Computed values

1. Li4 Nb2 Ni3 O16 Pd3 in P1: r²SCAN+U E_form -1.7 eV per atom
2. Fe1 Ga1 In1 N4 Y1 in Pmn2_1: DFT (r2SCAN) E_form -0.6 eV per atom